| Formula | Case | Functional | Remark | Result |
|---|---|---|---|---|
| elementary step Si2Cl6* → 2 SiCl3* on a NiSi2(111) slab with Si termination and 5.2 CO/nm² precoverage | slab cell with a surface area of 1.15 nm² | r2SCAN+rVV10//rev-vdW-DF2 | the same calculation in rev-vdW-DF2 missed its lab check on clean surfaces' barriers; only an estimate, as no saddle converged | activation barrier from the adsorbed reactant 1.23 eV; energy of the transition state relative to the gas-phase reactant 0.58 eV |
| CH3CH(CH3)CH3* → CH3CH(CH2)CH3* + H* on η2-CuAl(001) (Al/Cu-terminated, axis convention b < c < a) | - | optB88-vdW//rev-vdW-DF2 | the same calculation in rev-vdW-DF2 missed its lab check | activation barrier from the adsorbed reactant 1.47 eV; energy of the transition state relative to the gas-phase reactant 0.99 eV |
| decomposition of chemisorbed or physisorbed SiHN(CH3)2 to surface-bound SiN(CH3)2 and H on Co/Si-terminated CoSi2(110) | - | r2SCAN+rVV10//rev-vdW-DF2 | the same calculation in rev-vdW-DF2 missed its lab check | activation barrier from the adsorbed reactant 0.03 eV |
| reaction Pt(CH2CHCH2)2* → Pt(CH2CHCH2)(CH2CHCH)* + H* on Si-terminated PtSi(011) (axes b < a < c) precovered with 3.8 N(CH3)2 per nm² | slab cell with a surface area of 1.58 nm² | rev-vdW-DF2 | this method missed its lab check on clean surfaces' barriers | activation barrier from the adsorbed reactant 1.45 eV; energy of the transition state relative to the gas-phase reactant -0.38 eV |
| reaction CO* → C* + O* on Al/Co-terminated CoAl(110) precovered with 6.6 O per nm² | slab cell with a surface area of 0.91 nm² | optB88-vdW//rev-vdW-DF2 | the same calculation in rev-vdW-DF2 missed its lab check on clean surfaces' barriers; the program warned about an electronic state | activation barrier from the adsorbed reactant 1.57 eV |
| reaction Hf(NH3)Cp2* → HfCp2* + NH3* on Hf/N-terminated HfN(100) | - | r2SCAN+rVV10//rev-vdW-DF2 | the same calculation in rev-vdW-DF2 missed its lab check; the saddle has no imaginary mode on a rigid slab | activation barrier from the adsorbed reactant 0.21 eV |
| the reaction Ir(EtCp)(cod)* → Ir(cyclo[C(CHCH3)CHCHCHCH])(cod)* + H* on Ir(211) precovered with 7.7 NH per nm² | 1.82 nm² cell, cod: 1,5-cyclooctadiene | r2SCAN+rVV10//rev-vdW-DF2 | the same calculation in rev-vdW-DF2 missed its lab check on clean surfaces' barriers; an adsorbed state may be short-lived | activation barrier from the adsorbed reactant 1.39 eV |
| reaction N2H4* → NH2NH* + H* on Ru(0001) precovered with 1.3 hfac per nm² | 1.59 nm² cell, hfac: hexafluoroacetylacetonate | r2SCAN+rVV10//rev-vdW-DF2 | the same calculation in rev-vdW-DF2 missed its lab check on clean surfaces' barriers | activation barrier from the adsorbed reactant 1.28 eV; reverse activation barrier from the separately adsorbed products 1.75 eV |
| loss of one H atom from adsorbed HCOOH to the Mo(321) surface, leaving COOH* and H*, at a CO precoverage of 9.0 per nm² | slab cell with a surface area of 1.11 nm² | r2SCAN+rVV10//rev-vdW-DF2 | the same calculation in rev-vdW-DF2 missed its lab check on clean surfaces' barriers; the surface itself rearranges; the layer has a lower arrangement that the search missed; the layer rearranges into a higher form than its reference, and a lower one may exist; the search may have missed a lower arrangement of the layer | activation barrier from the adsorbed reactant 0.59 eV |
| dissociation of adsorbed CH3N(CH2)NH into adsorbed CH3N(CH)NH and H on Pt(111) | - | optB88-vdW//rev-vdW-DF2 | the same calculation in rev-vdW-DF2 missed its lab check | activation barrier from the adsorbed reactant 0.63 eV |
| elementary step TiBr4* → TiBr3* + Br* over the silicon-terminated (021) facet of C49-phase TiSi2 (axis convention a < c < b) | - | optB88-vdW//rev-vdW-DF2 | the same calculation in rev-vdW-DF2 missed its lab check; an adsorbed state has a lower form, perhaps behind a barrier; DFT didn't follow the whole path | activation barrier from the adsorbed reactant 0.07 eV |
| Al(CH3)3Cl* fragmentation step giving Al(CH3)2Cl* + CH3* on an Rh(100) slab | - | optB88-vdW//rev-vdW-DF2 | the same calculation in rev-vdW-DF2 missed its lab check; further bonds break past the saddle | activation barrier from the adsorbed reactant 0.09 eV |